DFT results

Task: estimate the harmonic transition-state theory on optB88-vdW//rev-vdW-DF2 result for SiH4* dissociation to SiH3* + H* on the (100) face of Ni-terminated δ-Ni2Si, axes chosen so that b < a < c, carrying 13.4 Si per nm² (surface cell area 1.05 nm²) (remark: the same calculation in rev-vdW-DF2 missed its lab check on clean surfaces' barriers; the surface itself rearranges).
Answer: log10 of the forward rate constant in s⁻¹ (200 °C) 4.4, log10 of the forward rate constant in s⁻¹ (300 °C) 5.6, log10 of the forward rate constant in s⁻¹ (400 °C) 6.5, log10 of the backward rate constant in s⁻¹ (300 °C, per site at unit coverages) -3.1 and log10 of the reaction probability per collision from the gas (300 °C) -5.3

Q: What does r²SCAN+rVV10 give for Si dangling bond back-bonded to two Si and one O near the HfO2/Si(001) interface (0.4 Å into the Si from interface 1, the upper (001) face of Si against HfO2, total charge 0, reaction: Si-H + NH3 → Si-NH2 + H2) (remark: one path at one site in one model; the products have a lower arrangement; not checked against measurements)?
A: The reverse barrier is 1.54 eV and the reaction energy (final less initial state) is -0.07 eV.

Task: estimate the BEEF-vdW on rev-vdW-DF2 geometries result for an ordered monolayer of the thiol C11H24S (R-SH → RS* + H*, R = undecyl, H* on a surface anion) on clean wurtzite ZnO(10-10) slab (Γ = 4.47 molecules nm⁻², 3/cell) (remark: not checked against measurements).
Answer: reaction energy per molecule (from the uncoated surface and the gas, negative if favourable) -2.20 eV

Q: What does r2SCAN give for Ta_i migration in hexagonal TiB2 (P6/mmm) (remark: not checked against measurements; may not be converged with the cell's size)?
A: The solution energy at the highest saddle (against bulk Ta) is 15.34 eV.

Q: What does r²SCAN+rVV10//rev-vdW-DF2 give for (CH3)2NNH2* → N(CH3)2* + NH2* on the Ru(0001) surface with 1.9 (Cp) nm⁻² preadsorbed (surface cell area 1.59 nm²) (remark: the same calculation in rev-vdW-DF2 missed its lab check on clean surfaces' barriers; the clean surface's cell may differ in width)?
A: The energy of the transition state less that on the clean surface, both relative to the gas is 0.59 eV.

Task: estimate the r2SCAN result for an O atom (bonded to 4 In; 2.37 Å from the defect) at an O vacancy holding one H (charge +1; as H on metal; the missing O was bonded to 4 In and 1 Zn; nearest metals Zn at 2.1 Å, In at 2.3 Å, In at 2.3 Å, In at 2.5 Å and In at 2.7 Å) in amorphous In-Zn oxide (In:Zn = 2:1) (remark: such values missed their lab check; a learned potential made the glass).
Answer: quadrupole coupling C_Q of ¹⁷O 3.28 MHz and field-gradient asymmetry η 0.56

Task: estimate the r2SCAN result for a free-standing 0.87 nm diameter [0001] nanowire of NbSi2 (P6222) (27 atoms per repeat, as Nb9Si18, 300 K, current along the wire) (remark: not checked against measurements; partly reconstructed from the ideal cut; magnetic here, unlike the bulk, perhaps spuriously; functionals differ widely on its moments; another spin state competes; another spin state is nearly tied, and may conduct very differently; very sensitive to the Fermi level).
Answer: ballistic conductance 1.06 G₀, ballistic conductance per cross-sectional area 0.137 ×10¹⁵ S/m², ratio to the bulk's ballistic conductance per area 0.406, ratio to the bulk's conductivity (at the same constant relaxation time) 0.0931 and share of the ballistic conductance in the majority spin channel 73 %

Q: What does HSE06 ΔSCF on r²SCAN geometries give for a Ga atom (with a share of the trapped electrons; neighbours O at 1.90, 1.94, 1.96 and 2.14 Å; nearest metal In at 2.60 Å; 2.17 Å from the defect) at an O vacancy with one H 2.3 Å away (charge -1; as H on metal; the missing O was bonded to 2 In and 2 Ga; the metals nearest to the vacant site are In at 1.8 Å, Ga at 2.2 Å, In at 2.4 Å, Ga at 2.4 Å and In at 2.8 Å) in amorphous 3:2:1 indium-gallium-zinc oxide (remark: not checked against measurements; a learned potential made the glass; metals trap two of the electrons, and in HSE06 such forms are almost never as stable as charge +1; without the cell's charged background, about 0.2 eV higher per unit of positive charge)?
A: The core-level Ga 2p binding-energy shift (relative to its element's mean in the defect-free film) is -0.03 eV.